DFT results

At the DFT-PBEsol level, Os3IrAl5Si (P4mm) shows a ρ_calc of 11.42 g/cc, an E_compound − E_competing phases of 12 meV per atom and an electronic DOS g(EF) of 0.19 per eV per atom.
At the DFT-PBEsol level, Co₂BeSi (#225) shows a ρ_calc of 6.89 g/cc, an E_compound − E_competing phases of -43 meV per atom and an electronic DOS g(EF) of 0.34 per eV per atom.
At the r2SCAN+rVV10 level, K₃Y₂Zr₄Co₄Bi₅Se₂ (#160) shows a ρ_calc of 6.36 g/cc, an E_compound − E_competing phases of 90 meV per atom, an atomization energy per atom of 4.42 eV atom⁻¹ and an electronic DOS g(EF) of 0.18 per eV per atom.
At the DFT-r2SCAN level, Ba₂BiAlO₆ (#225) shows a ρ_calc of 7.50 g/cc, an E_compound − E_competing phases of 27 meV per atom and an atomization energy per atom of 5.15 eV atom⁻¹.
According to r2SCAN+rVV10, Sc2Si2Te3S3 (P1) has a ρ_calc of 3.93 g/cc, an E_compound − E_competing phases of 81 meV per atom and an atomization energy per atom of 4.55 eV atom⁻¹.
According to DFT-r2SCAN, Y₄N₃F₃ (#155) (NM calculation) has a ρ_calc of 4.77 g/cc and an atomization energy per atom of 6.09 eV atom⁻¹.
At the DFT-r2SCAN level, Zr₁₉Te₂₀ (#160) shows a ρ_calc of 7.35 g/cc, an E_compound − E_competing phases of 29 meV per atom, an atomization energy per atom of 4.95 eV atom⁻¹ and an electronic DOS g(EF) of 0.24 per eV per atom.
At the DFT-PBEsol level, CaYO2 (P4/mmm) shows a ρ_calc of 5.00 g/cc, an E_compound − E_competing phases of 60 meV per atom and an electronic DOS g(EF) of 0.23 per eV per atom.
According to r2SCAN+U+rVV10, divanadium pentoxide (#11) has a ρ_calc of 3.54 g/cc. When V2O5 (Pmmn) is measured, the density is 3.36 g/cm³ (293 K).
According to DFT-r2SCAN, Rb₂Hg₃C₂₂ (#10) has a ρ_calc of 4.50 g/cc, an E_compound − E_competing phases of 30 meV per atom, an atomization energy per atom of 6.34 eV atom⁻¹ and an electronic DOS g(EF) of 0.18 per eV per atom.
According to DFT-r2SCAN, Ti₃Te₂O₁₂ (#150) has a ρ_calc of 4.96 g/cc, an E_compound − E_competing phases of 27 meV per atom and an atomization energy per atom of 5.27 eV atom⁻¹.
According to r2SCAN+rVV10, yttrium monosilicide (#225) has a ρ_calc of 3.95 g/cc, an atomization energy per atom of 5.10 eV atom⁻¹ and an electronic DOS g(EF) of 0.835 per eV per atom. Measurements on YSi (Cmcm) find a density of 4.515 g/cm³ (X-ray).
At the DFT-HSE06 level, KBa₂₃Co₇O₃₆(NO₄) (#5) shows a ρ_calc of 5.75 g/cc and an E_compound − E_competing phases of 16 meV per atom.
According to r2SCAN+rVV10, K2SbOF5 (P4nc) has a ρ_calc of 3.47 g/cc, an E_compound − E_competing phases of 45 meV per atom and an atomization energy per atom of 3.97 eV atom⁻¹.
At the DFT-r2SCAN level, ZrTaSi2AsS (P4/nmm) shows a ρ_calc of 7.26 g/cc, an E_compound − E_competing phases of 8 meV per atom, an atomization energy per atom of 5.74 eV atom⁻¹ and an electronic DOS g(EF) of 0.19 per eV per atom.
According to DFT-r2SCAN, IrWO6 (P21/c) has a ρ_calc of 7.66 g/cc, an E_compound − E_competing phases of 113 meV per atom, an atomization energy per atom of 5.42 eV atom⁻¹ and an electronic DOS g(EF) of 0.15 per eV per atom.
According to DFT-r2SCAN, Hf₅Pb₂B₈ (#12) has a ρ_calc of 11.66 g/cc, an atomization energy per atom of 6.63 eV atom⁻¹ and an electronic DOS g(EF) of 0.259 per eV per atom.
At the DFT-r2SCAN level, HfZr₂Ag₂N₂ (#166) shows a ρ_calc of 9.27 g/cc, an atomization energy per atom of 5.78 eV atom⁻¹ and an electronic DOS g(EF) of 0.284 per eV per atom.
According to DFT-r2SCAN, La3MoN5 (I4/mcm) has a ρ_calc of 6.85 g/cc, an E_compound − E_competing phases of 9 meV per atom and an atomization energy per atom of 5.99 eV atom⁻¹.
According to r2SCAN+rVV10, sodium bismuth disulfide (#141) has a ρ_calc of 5.36 g/cc, an E_compound − E_competing phases of 21 meV per atom and an atomization energy per atom of 3.32 eV atom⁻¹.
According to DFT-r2SCAN, Pt₄Zn₃Al (#123) has a ρ_calc of 14.66 g/cc, an E_compound − E_competing phases of 9 meV per atom, an atomization energy per atom of 4.59 eV atom⁻¹ and an electronic DOS g(EF) of 0.21 per eV per atom.
At the r2SCAN+rVV10 level, germanium(IV) selenide (#43) shows a ρ_calc of 4.38 g/cc, an E_compound − E_competing phases of 11 meV per atom and an atomization energy per atom of 3.44 eV atom⁻¹. In the lab, GeSe2 (orthorhombic) shows a density of 4.345 g/cm³. In the lab, GeSe2 (phase not stated) shows a cohesive energy of 3.14 eV per atom (heats of formation).
At the DFT-r2SCAN level, manganese monouranate (#65) shows a ρ_calc of 7.67 g/cc, an E_compound − E_competing phases of 35 meV per atom, an atomization energy per atom of 6.23 eV atom⁻¹ and an electronic DOS g(EF) of 0.04 per eV per atom. In the lab, MnUO4 (Imma) shows a density of 7.57 g/cm³ (X-ray density).
According to r2SCAN+rVV10, PbHfGe₄O₁₂ (#12) has a ρ_calc of 7.65 g/cc, an E_compound − E_competing phases of 21 meV per atom and an atomization energy per atom of 5.42 eV atom⁻¹.